First-principles data

With r²SCAN+rVV10, we obtain for HfSnF<sub>6</sub> (hafnium tin fluoride) (P2/c, no. 13) a m<sub>e</sub>* at 2° from c of 0.50 m₀, an electron effective mass m* along a direction tilted 2° from the reciprocal axis a* of 2.8 m₀ and a m<sub>e</sub>*[010] of 17 m₀.